Computed values

Compound	Space group	System	Functional	Remark	Result
AlMo3	Pm-3n	Bi diffusing by the vacancy mechanism, Mo-site substitutional–vacancy pair, vacancy also on the Mo site	PBEsol on r2SCAN geometries	not checked against measurements	solute–vacancy binding energy (positive = attractive) 2.31 eV
ruthenium aluminide	Pm-3m	cleavage along the (311) plane, cleaved between atomic layers 0.45 Å apart, one surface Ru-terminated and the other Al-terminated	DFT-r2SCAN	-	number of broken bonds per unit area 74.6 per nm²; constrained (uniaxial-strain) modulus M normal to the plane 371 GPa
the reaction SiI* → I* + Si* on Si-terminated HfSi(210) (axes b < c < a)	-	-	r2SCAN+rVV10//rev-vdW-DF2	the same calculation in rev-vdW-DF2 missed its lab check	activation energy from the adsorbed reactant 0.08 eV
gaseous AlMe2(hmds)	-	name: (bis(trimethylsilyl)amido)dimethylaluminium	r2SCAN-D4//ωB97X-D3(BJ)	not checked against measurements	adiabatic ionization energy (AIE) 7.59 eV
CH3CH(CH3)CH3* → CH3CH(CH2)CH3* + H* step on the (001) face of Al/Cu-terminated η2-CuAl, indexed with b < c < a	-	-	harmonic transition-state theory on r2SCAN+rVV10//rev-vdW-DF2	the same calculation in rev-vdW-DF2 missed its lab check on barriers	base-10 logarithm of the forward reaction rate constant in s⁻¹ at 200 °C -1.8; base-10 logarithm of the forward reaction rate constant in s⁻¹ at 300 °C 0.6; base-10 logarithm of the forward reaction rate constant in s⁻¹ at 400 °C 2.3; log₁₀(k_−1/s⁻¹), reverse step, per site with θ = 1 for each reacting adsorbate, T = 300 °C 1.0; log10 of the reactive uptake coefficient per gas-surface collision at T = 300 °C -11.2
hafnia	Pca21	Ta_Hf-Y_Hf associate, charge +1, spin 1/2, about C1 symmetry, nucleus: Ta with 7 O at 1.92 to 2.25 Å, part of the defect, 4.84 Å from the atom with the most spin	PBEsol on HSE06 geometries	the electron may be partly the host's own	net unpaired spin inside the atomic Voronoi polyhedron 0.000 electrons
HfO2/SiO2/Si0.75Ge0.25(001) (channel strained to Si)	-	Si atom (bonded to 1 O at 1.61 Å, 1 Br at 2.23 Å and 2 Ge at 2.36 to 2.37 Å; bonded to the added Br; 0.4 Å into the Si0.75Ge0.25 from the Si0.75Ge0.25/SiO2 interface at the channel's lower face) at a Si dangling bond (backed by two Ge and one O) with added Br (charge 0; 0.6 Å into the amorphous SiO2 from the Si0.75Ge0.25/SiO2 interface at the channel's lower face) in a stack	HSE06 ΔSCF	atoms' shifts narrowly missed their lab check; one small model of the interface; the alloy is an ordered stand-in; the frozen core made Si's shifts 12% too large in test molecules	EB(Si 2p, with defect) − EB(Si 2p, same atom without defect) 0.64 eV
elementary step HCOOH* → HCOO* + H* on O-covered Ru(10-15) with 8.9 preadsorbed O atoms per nm²	-	simulation cell of 1.35 nm² in the surface plane	r2SCAN+rVV10//rev-vdW-DF2	not checked against measurements; the search may have missed a lower arrangement of the layer	ΔrE for separately adsorbed species -0.33 eV
clean (110) surface of copper	-	etch step CHF3(g) → CHF2 (on 2 Cu) + F (on 2 Cu) (CHF3 breaking its C-F bond), lateral cell area of 1.08 nm²	r2SCAN+rVV10	not checked against measurements	activation energy Ea, referenced to the adsorbed state 1.40 eV; energy of the transition state relative to the isolated reactants 1.13 eV; Ea,rev 1.80 eV; effective barrier, defined as the largest rise from any state to a later state 1.40 eV
antipolar orthorhombic Pbca ZrO2 with a gadolinium cation fraction of 12.5% and a compensating oxygen-vacancy concentration of 3.12% of O sites	-	film constrained in plane to the (001) net of the polar phase, biaxially strained by +2%, own lowest-energy orientation, alloy modeled by one Zr28Gd4O62 SQS	r2SCAN+rVV10	-	unit-cell volume per cation site 35.30 Å^3; in-plane film stress, averaged over the two in-plane directions (tensile > 0) 5.9 GPa
alpha-aluminum oxide	-	Mg_Al-V_Al associate, energetically preferred configuration in each charge state	DFT-r2SCAN	the spin is unsure; the supercell may bias an open shell's anisotropy; not checked against measurements	rate of change of the formation energy with equibiaxial tensile strain in (001), charge -1, Fermi level at the top of the valence band -275 meV/%; dE_f/dε for uniaxial stress ∥ [100] (ε > 0 in tension, q = -1, EF = E_VBM, min. over orientations) -121 meV/%; max ∂E_form/∂ε for [100] uniaxial stress, tension positive, maximum taken over orientations, charge state q = -1, εF = VBM -56 meV/%
zinc-blende gallium arsenide	-	S_As-V_As associate, spin state with total moment 0 μB for defect charge +2 and 1 μB for defect charge +1	HISS	one charge is never the lowest (negative U); the pair isn't bound at some charges	mass-weighted atomic displacement between the relaxed +2 and +1 charge states 9.28 amu^½ Å; largest atom displacement on changing charge state, +2/+1 0.76 Å